amorphous SiO2 surface with an OH density of 4.1 nm⁻², reaction O-H* + HfCl4 → O-HfCl3* + HCl at a full inhibitor layer of 1,2,4-triazole (bound by triazole + OH* → C2H2N3* + H2O; 3.4 per nm²), less one molecule per cell,, in-plane cell area 1.45 nm², pressure of the gas 10 Pa
functional: transition-state theory on ωB97M-V//r2SCAN+rVV10
remark: not checked against measurements; one patch of a glass that a learned potential made; the slab has a lower form; with estimated vibrations
log10 of the site-normalised net rate (s⁻¹) at 150 °C, parallel reactions not considered: 3.3
log10 of the site-normalised net rate (s⁻¹) at 250 °C, parallel reactions not considered: 4.1
log10 of the site-normalised net rate (s⁻¹) at 350 °C, parallel reactions not considered: 4.1

bare Ru(0001) surface, reaction [C6H6N]* + HfCp2Cl2 → Cl* + [C6H6N]Hf(C5H5)2Cl* (HfCp2Cl2 = dichlorobis(cyclopentadienyl)hafnium) at a full inhibitor layer of aniline (bound by aniline → C6H6N* + ½ H2; 1.9 per nm²), in-plane cell area 1.57 nm², pressure of the gas 10 Pa
functional: transition-state theory on optB88-vdW//r2SCAN+rVV10
remark: not checked against measurements; the product can fall back, so it assumes a further step that takes 1 s; with estimated vibrations
log10 of the site-normalised net rate (s⁻¹) at 150 °C, parallel reactions not considered: 1.9
log10 of the site-normalised net rate (s⁻¹) at 250 °C, parallel reactions not considered: -1.2
log10 of the site-normalised net rate (s⁻¹) at 350 °C, parallel reactions not considered: -3.3

bare Co(0001), reaction MoOF4 → MoF4* + O*, 0.84 nm² cell, gas at 10 Pa
functional: transition-state theory on optB88-vdW//r2SCAN+rVV10
remark: r2SCAN+rVV10 missed its lab check on sticking probabilities; a higher saddle may lie on the way; a lower path may exist; a structure isn't fully relaxed; the adsorbed molecule has a nearly broken bond; the product can fall back, so it assumes a further step that takes 1 s; with estimated vibrations
log10 of the site-normalised net rate (s⁻¹) at 150 °C, parallel reactions not considered: 0.1
log10 of the site-normalised net rate (s⁻¹) at 250 °C, parallel reactions not considered: -1.8
log10 of the site-normalised net rate (s⁻¹) at 350 °C, parallel reactions not considered: -3.6
log10 of the site-normalised net rate (s⁻¹) at 450 °C, parallel reactions not considered: -4.9

NH2/NH-terminated amorphous Si3N4 (4.3 NH2/nm², 4.3 NH/nm²), reaction N-H* + MoO2Cl2 → N-MoO2Cl* + HCl at a full inhibitor layer of 1,2,4-triazole (bound by triazole + NH2* → C2H2N3* + NH3; 3.4 per nm²), less one molecule per cell,, in-plane cell area 1.16 nm², pressure of the gas 10 Pa
functional: transition-state theory on ωB97M-V//r2SCAN+rVV10
remark: not checked against measurements; its edge-sharing tetrahedra may be unusually reactive; one patch of a glass that a learned potential made; the slab has a lower form; with estimated vibrations
log10 of the site-normalised net rate (s⁻¹) at 250 °C, parallel reactions not considered: -6.2
log10 of the site-normalised net rate (s⁻¹) at 400 °C, parallel reactions not considered: -4.0
log10 of the site-normalised net rate (s⁻¹) at 550 °C, parallel reactions not considered: -3.4

bare Cu(111) surface, reaction [C4H9S]* + MoO2Cl2 → Cl* + [C4H9S]MoO2Cl at a full inhibitor layer of butanethiol (bound by BuSH → C4H9S* + ½ H2; 6.1 per nm²), less one molecule per cell,, in-plane cell area 1.48 nm², pressure of the gas 10 Pa
functional: transition-state theory on r2SCAN+rVV10
remark: not checked against measurements; from a constrained structure, not a true saddle; the top may be a constrained point on the way into the layer; with estimated vibrations
log10 of the site-normalised net rate (s⁻¹) at 250 °C, parallel reactions not considered: 1.0
log10 of the site-normalised net rate (s⁻¹) at 400 °C, parallel reactions not considered: 2.0
log10 of the site-normalised net rate (s⁻¹) at 550 °C, parallel reactions not considered: 2.5

disordered RuO2 layer on Ru(0001), with 3.8 OH per nm² (a model of ruthenium's native oxide), reaction [C2H3O2]* + Hf(NMe2)4 → NMe2* + [C2H3O2]Hf(NMe2)3* (Hf(NMe2)4 = tetrakis(dimethylamido)hafnium) at a full inhibitor layer of acetic acid (bound by AcOH + OH* → C2H3O2* + H2O; 3.8 per nm²), 1.57 nm² cell, gas at 10 Pa
functional: transition-state theory on rev-vdW-DF2//r2SCAN+rVV10
remark: not checked against measurements; from a constrained structure, not a true saddle; its electronic state is in doubt; one patch of a glass that a learned potential made; other bonds change too; the product can fall back, so it assumes a further step that takes 1 s; with estimated vibrations
log10 of the site-normalised net rate (s⁻¹) at 150 °C, parallel reactions not considered: -4.1
log10 of the site-normalised net rate (s⁻¹) at 250 °C, parallel reactions not considered: -6.9
log10 of the site-normalised net rate (s⁻¹) at 350 °C, parallel reactions not considered: -8.7

amorphous WO3 with 4.1 OH per nm² (a model of tungsten's native oxide), reaction C3H9Si* + H2 → C3H10Si + H* at a full inhibitor layer of (dimethylamino)trimethylsilane (bound by SiMe3(NMe2) + H* → SiC3H9* + C2H7N; 2.7 per nm²), 1.46 nm² cell, gas at 10 Pa
functional: transition-state theory on rev-vdW-DF2//r2SCAN+rVV10
remark: r2SCAN+rVV10 missed its lab check on layers' densities and losses; a higher saddle may lie on the way; one patch of a glass that a learned potential made; the loss may only thin the layer
log10 of the site-normalised net rate (s⁻¹) at 150 °C, parallel reactions not considered: -23.4
log10 of the site-normalised net rate (s⁻¹) at 250 °C, parallel reactions not considered: -18.3
log10 of the site-normalised net rate (s⁻¹) at 350 °C, parallel reactions not considered: -14.9
log10 of the site-normalised net rate (s⁻¹) at 450 °C, parallel reactions not considered: -12.4

amorphous Al2O3 surface with an OH density of 7.2 nm⁻², reaction C5H7O2* + H* → Hacac at a full inhibitor layer of acetylacetone (enol) (bound by Hacac + OH* → C5H7O2* + H2O; 3.6 per nm²), in-plane cell area 1.11 nm²
functional: transition-state theory on r2SCAN+rVV10
remark: this method missed its lab check on layers' densities and losses; one patch of a glass that a learned potential made; the loss may only thin the layer; the slab has a lower form
log10 of the site-normalised net rate (s⁻¹) at 150 °C, parallel reactions not considered: 1.0
log10 of the site-normalised net rate (s⁻¹) at 250 °C, parallel reactions not considered: 3.4
log10 of the site-normalised net rate (s⁻¹) at 350 °C, parallel reactions not considered: 5.0
log10 of the site-normalised net rate (s⁻¹) at 450 °C, parallel reactions not considered: 6.1

hydroxylated m-ZrO2(-111) slab carrying 4.5 bridging OH per nm², reaction [C4H9S]* + Ru(EtCp)2 → EtCp* + [C4H9S]Ru(EtCp) (Ru(EtCp)2 = bis(ethylcyclopentadienyl)ruthenium) at a full inhibitor layer of butanethiol (bound by BuSH + OH* → C4H9S* + H2O; 3.0 per nm²), in-plane cell area 1.33 nm², pressure of the gas 10 Pa
functional: transition-state theory on r2SCAN+rVV10
remark: not checked against measurements; no saddle was found; the products lie above the transition state; with estimated vibrations
log10 of the site-normalised net rate (s⁻¹) at 150 °C, parallel reactions not considered: -32.2
log10 of the site-normalised net rate (s⁻¹) at 250 °C, parallel reactions not considered: -25.2
log10 of the site-normalised net rate (s⁻¹) at 350 °C, parallel reactions not considered: -20.5

pristine TiN(100), reaction [C5H7O2]* + MoCp2H2 → H* + [C5H7O2]MoH(C5H5)2* (MoCp2H2 = bis(cyclopentadienyl)dihydridomolybdenum) at a full inhibitor layer of acetylacetone (enol) (bound by Hacac → C5H7O2* + ½ H2; 3.4 per nm²), less one molecule per cell,, in-plane cell area 1.78 nm², pressure of the gas 10 Pa
functional: transition-state theory on optB88-vdW//r2SCAN+rVV10
remark: not checked against measurements; a spectator ligand has slipped on or left its metal; from a constrained structure, not a true saddle; the constraint may raise the top; the product can fall back, so it assumes a further step that takes 1 s; with estimated vibrations
log10 of the site-normalised net rate (s⁻¹) at 150 °C, parallel reactions not considered: -39.9
log10 of the site-normalised net rate (s⁻¹) at 250 °C, parallel reactions not considered: -34.9
log10 of the site-normalised net rate (s⁻¹) at 350 °C, parallel reactions not considered: -31.5

amorphous Ta2O5 surface with an OH density of 4.7 nm⁻², reaction Ru(tmm)(CO)3 → Ru(tmm)(CO)2* + CO (Ru(tmm)(CO)3 = tricarbonyl(trimethylenemethane)ruthenium) at a full inhibitor layer of acetylacetone (enol) (bound by Hacac + OH* → C5H7O2* + H2O; 3.1 per nm²), less one molecule per cell,, in-plane cell area 1.27 nm², pressure of the gas 10 Pa
functional: transition-state theory on ωB97M-V//r2SCAN+rVV10
remark: not checked against measurements; an unconfirmed saddle; one patch of a glass that a learned potential made; the slab has a lower form; with estimated vibrations
log10 of the site-normalised net rate (s⁻¹) at 150 °C, parallel reactions not considered: -7.2
log10 of the site-normalised net rate (s⁻¹) at 250 °C, parallel reactions not considered: -5.8
log10 of the site-normalised net rate (s⁻¹) at 350 °C, parallel reactions not considered: -4.7

bare W(110) surface, reaction HfCp(NMe2)3 → C11H22HfN3* + H* (by C-H scission; HfCp(NMe2)3 = (cyclopentadienyl)tris(dimethylamido)hafnium) at a full inhibitor layer of diethyl sulfide (bound by Et2S → C2H5S* + C2H5*; 2.7 per nm²), less one molecule per cell,, in-plane cell area 1.48 nm², pressure of the gas 10 Pa
functional: transition-state theory on r2SCAN+rVV10
remark: not checked against measurements; an unconfirmed saddle; assumes that the H is carried off; the inhibitors move aside, over an unknown barrier; with estimated vibrations
log10 of the site-normalised net rate (s⁻¹) at 150 °C, parallel reactions not considered: 2.9
log10 of the site-normalised net rate (s⁻¹) at 250 °C, parallel reactions not considered: 1.0
log10 of the site-normalised net rate (s⁻¹) at 350 °C, parallel reactions not considered: -0.3

amorphous HfO2 surface with an OH density of 6.7 nm⁻², reaction Hf(NMe2)4 → HfC8H24N4(H)* (in which the surface's O-H bond parts, with what it took from the surface in brackets; Hf(NMe2)4 = tetrakis(dimethylamido)hafnium) at a full inhibitor layer of benzenethiol (bound by PhSH + OH* → C6H5S* + H2O; 4.2 per nm²), in-plane cell area 1.19 nm², pressure of the gas 10 Pa
functional: transition-state theory on optB88-vdW//r2SCAN+rVV10
remark: not checked against measurements; a product has no bond to the surface, and might desorb; an unconfirmed saddle; one patch of a glass that a learned potential made; other bonds change too; the product can fall back, so it assumes a further step that takes 1 s; with estimated vibrations
log10 of the site-normalised net rate (s⁻¹) at 150 °C, parallel reactions not considered: -23.9
log10 of the site-normalised net rate (s⁻¹) at 250 °C, parallel reactions not considered: -20.4
log10 of the site-normalised net rate (s⁻¹) at 350 °C, parallel reactions not considered: -18.9

Si(100)-(2×1) with two H per dimer, one on each dimer atom, reaction [C4H9O3P]H* + MoCl5 → [C4H9O3P]MoCl4* + HCl at a full inhibitor layer of butylphosphonic acid (bound by BuPO3H2 + H* → PC4H10O3* + H2; 5.1 per nm²), in-plane cell area 1.18 nm², pressure of the gas 10 Pa
functional: transition-state theory on optB88-vdW//r2SCAN+rVV10
remark: not checked against measurements; a chelated product may be lower; from a constrained structure, not a true saddle; its electronic state is in doubt; the separated products may be too high; the true top may be higher; with estimated vibrations
log10 of the site-normalised net rate (s⁻¹) at 250 °C, parallel reactions not considered: -17.3
log10 of the site-normalised net rate (s⁻¹) at 400 °C, parallel reactions not considered: -13.5
log10 of the site-normalised net rate (s⁻¹) at 550 °C, parallel reactions not considered: -11.0

Cu2O(100) model of the Cu native oxide, with 5.6 bridging OH sites per nm², reaction [C4H9O3P]H* + HfCl4 → [C4H9O3P]HfCl3* + HCl at a full inhibitor layer of butylphosphonic acid (bound by BuPO3H2 + OH* → PC4H10O3* + H2O; 5.6 per nm²), less one molecule per cell,, in-plane cell area 1.43 nm², pressure of the gas 10 Pa
functional: transition-state theory on rev-vdW-DF2//r2SCAN+rVV10
remark: not checked against measurements; a chelated product may be lower; from a constrained structure, not a true saddle; the reference layer relaxed to a lower form; with estimated vibrations
log10 of the site-normalised net rate (s⁻¹) at 150 °C, parallel reactions not considered: -14.8
log10 of the site-normalised net rate (s⁻¹) at 250 °C, parallel reactions not considered: -12.0
log10 of the site-normalised net rate (s⁻¹) at 350 °C, parallel reactions not considered: -10.1

bare Mo(110) surface, reaction Hf(NMe2)4 → C8H23HfN4* + H* (by C-H scission; Hf(NMe2)4 = tetrakis(dimethylamido)hafnium) at a full inhibitor layer of trimethoxy(propyl)silane (bound by Si(nPr)(OMe)3 → SiC5H13O2* + CH2O* + ½ H2; 2.0 per nm²), less one molecule per cell,, in-plane cell area 1.54 nm², pressure of the gas 10 Pa
functional: transition-state theory on r2SCAN+rVV10
remark: not checked against measurements; assumes that the H is carried off; with estimated vibrations
log10 of the site-normalised net rate (s⁻¹) at 150 °C, parallel reactions not considered: 3.0
log10 of the site-normalised net rate (s⁻¹) at 250 °C, parallel reactions not considered: 1.2
log10 of the site-normalised net rate (s⁻¹) at 350 °C, parallel reactions not considered: 0.1

bare C54-TiSi2(001) slab, reaction BuSH → SBu* + H* (by S-H scission; BuSH = butanethiol), in-plane cell area 1.57 nm², pressure of the gas 10 Pa
functional: transition-state theory on rev-vdW-DF2//r2SCAN+rVV10
remark: this method missed its lab check on sticking probabilities; assumes that the H is carried off; the slab has a lower form
log10 of the site-normalised net rate (s⁻¹) at 150 °C, parallel reactions not considered: 4.4
log10 of the site-normalised net rate (s⁻¹) at 250 °C, parallel reactions not considered: 4.4
log10 of the site-normalised net rate (s⁻¹) at 350 °C, parallel reactions not considered: 4.3
log10 of the site-normalised net rate (s⁻¹) at 450 °C, parallel reactions not considered: 4.3